DFT (LDA) run on Sn2PbSi5 (Cm) (remark: doubtful: it includes the strain energy of another functional's geometry) finished: enthalpy of formation = 0.24 eV atom⁻¹
LAK run on HfZrO4 (I41/a) (remark: doubtful: it includes the strain energy of another functional's geometry) finished: enthalpy of formation = -3.85 eV atom⁻¹
rev-vdW-DF2 run on tetragonal ZnSnO2 (P4mm, No. 99) finished: enthalpy of formation = -1.27 eV atom⁻¹
rev-vdW-DF2 run on hexagonal ZrWS4 (P-6m2, No. 187) finished: enthalpy of formation = -1.20 eV atom⁻¹
SevenNet-0 (machine-learned potential) run on HfSe2, sheet finished: enthalpy of formation = -1.36 eV atom⁻¹
PET-MAD-S 1.6 (machine-learned potential) run on AuSbAsCl (R3m) finished: enthalpy of formation = -0.01 eV atom⁻¹
DFT (LDA) run on trigonal Hf2TiTe6 (P-3m1, No. 164) (remark: doubtful: it includes the strain energy of another functional's geometry) finished: enthalpy of formation = -0.76 eV atom⁻¹
DFT (LDA) run on HfZrSnSe6, nanosheet (remark: doubtful: it includes the strain energy of another functional's geometry) finished: enthalpy of formation = -0.87 eV atom⁻¹
DFT-PBE run on AgInSTe (P1) finished: enthalpy of formation = -0.33 eV atom⁻¹
SCAN run on B20-type MnGe (remark: doubtful: it includes the strain energy of another functional's geometry) finished: enthalpy of formation = -0.10 eV atom⁻¹
revTPSS run on orthorhombic W2IrPt (Pmm2, No. 25) finished: enthalpy of formation = -0.29 eV atom⁻¹
MACE-MPA-0 (machine-learned potential) run on tetragonal CdZn4Te5 (I-4m2, No. 119) finished: enthalpy of formation = -0.49 eV atom⁻¹